DFT results

| Crystal | Space group | System | observed | Theory | Remark | Formation enthalpy [eV per atom] |
|---|---|---|---|---|---|---|
| Li4AgCl3Br2 | Immm | - | - | PBEsol | - | -1.5 |
| rock-salt titanium(III) nitride | Fm-3m | - | formation enthalpy = -338 kJ/mol, or -1.75 eV/atom (cubic, 298 K) | PBE | doubtful: it includes the strain energy of another functional's geometry | -1.7 |
| C54 titanium digermanide | Fddd | - | - | optB88-vdW | doubtful: it includes the strain energy of another functional's geometry | -0.3 |
| Ga3Te4 | Fd-3m | - | - | LDA | - | -0.2 |
| CoNi3H4 | Pm-3m | - | - | PET-OMat-S (machine-learned potential) | - | 0.0 |
| Sc4Zr2TiO12 | R-3 | - | - | PBE | - | -3.3 |
| SnGeC2 | Cm | - | - | LDA | - | 0.6 |
| HfTi2 | C2/m | - | - | LDA | doubtful: it includes the strain energy of another functional's geometry | 0.1 |
| Zr2TeSe3 | - | sheet | - | PW91 | doubtful: it includes the strain energy of another functional's geometry | -1.3 |
| GeSb2Te4 | R3m | sheet, 1 layer | - | LDA | - | -0.1 |
| Fe3CoNi2Sn6 | Cmmm | - | - | MACE-MPA-0 (machine-learned potential) | - | -0.1 |
| Mo4S5SeTe2 | Cm | sheet, 1 layer | - | LDA | - | -0.8 |
| K2TaNbO6 | R3m | - | - | r²SCAN | doubtful: it includes the strain energy of another functional's geometry | -2.9 |
| Ge5STe4 | Cm | - | - | PET-OMat-S (machine-learned potential) | - | -0.1 |
| HfZrSn2S8 | C222 | - | - | MS2 | doubtful: it includes the strain energy of another functional's geometry | -0.9 |
| LiSi2N3 | Cmc21 | - | - | r²SCAN | - | -1.4 |
| tetragonal tin(II) oxide | - | - | formation enthalpy = -1.484 eV/atom (298 K) | vdW-DF-C09 | - | -1.4 |
| A-type dieuropium trioxide | P-3m1 | - | Eu2O3 (Ia-3): formation enthalpy = -1651.4 kJ/mol (298 K) | PBE | - | -2.9 |
| Al5PAs4 | R3m | - | - | PBEsol | - | -0.5 |
| Sn2GeSe6 | C2/m | - | - | MACE-MPA-0+D3(BJ) (machine-learned potential) | - | -0.3 |
| Sb4Se3Te3 | Pm | - | - | MACE-MPA-0+D3(BJ) (machine-learned potential) | - | -0.2 |
| NbW3Se2S6 | Pm | - | - | r2SCAN+D3(BJ) | - | -0.8 |
| cobalt monoselenide | P6_3/mmc | - | formation enthalpy = -0.317 eV/atom (298 K) | PBEsol | - | -0.2 |
| titanium disulphide | P-3m1 | 2D sheet, 1-layer slab | - | PET-OMat-S (machine-learned potential) | doubtful: it includes the strain energy of another functional's geometry | -1.3 |
| NiPtAg6Cu8 | Pm | - | - | r2SCAN+rVV10 | doubtful: it includes the strain energy of another functional's geometry | 0.1 |
| aluminum orthotantalate | I4_1md | - | - | MACE-MPA-0 (machine-learned potential) | - | -3.1 |
| MgTaNbO6 | P-42_1m | - | - | PBEsol | - | -2.8 |
| monoclinic aluminum orthoniobate | - | - | - | SevenNet-l3i5 (machine-learned potential) | - | -2.8 |
| NbSTe | R3m | 2D sheet, 1-layer slab | - | MS2 | doubtful: it includes the strain energy of another functional's geometry | -0.8 |
| Fe5Co2Pt2Ni | P2/m | - | - | PBEsol | doubtful | -0.1 |
| Sn4S4Te3Se | P3m1 | sheet, 1 layer | - | PBEsol | doubtful: it includes the strain energy of another functional's geometry | -0.2 |
| GeSiO4 | I-4 | - | - | PBE | - | -2.1 |